Calculated properties

With PBEsol, we obtain for ordered Hf$_{0.25}$Zr$_{0.75}$S$_2$ (No. 15) an average S-site bond length (first coordination sphere) of 2.832 Å.
With PBEsol, we obtain for ordered Sn$_{0.5}$Si$_{0.5}$S$_2$ (No. 5) an average S-site bond length (first coordination sphere) of 2.190 Å.
Calculations on TaVS$_5$ (No. 10) with PBEsol yield an average S-site bond length (first coordination sphere) of 2.341 Å.
Calculations on HfTiS4 (P21/m) with PBEsol yield an average S-site bond length (first coordination sphere) of 2.519 Å.
With PBE+D3(BJ), we obtain for BiSbS$_3$ (No. 12) an average S-site bond length (first coordination sphere) of 2.777 Å.
With PBEsol, we obtain for SnGeSiS$_6$ (No. 3) (remark: doubtful: the result may have an error that comes from the set-up or the analysis) an average S-site bond length (first coordination sphere) of 2.235 Å.
With PBE, we obtain for BeCd2HgS4 (Pm) an average S-site bond length (first coordination sphere) of 2.406 Å.
With PBEsol, we obtain for NiSbS$_4$ (No. 10) an average S-site bond length (first coordination sphere) of 2.309 Å.